Formula & Space group & Method & Result \\
\hline
LaRuSi3 & I4mm & GGA-PBEsol & formation energy from the elements -0.8 eV/atom \\
La2Si3O9 & P63/m & r2SCAN+rVV10 & volume 14 A^3/atom \\
Li2SrZn2Ge2 & R-3m & r²SCAN & calculated electronic band gap 0.0 eV \\
Ba2HfO4 & I4/mmm & r2SCAN0 & electronic contribution to the dielectric constant 3.71; lowest zone-center optical phonon frequency 89 cm-1; ω_max(Γ) with LO–TO splitting 660 cm-1 \\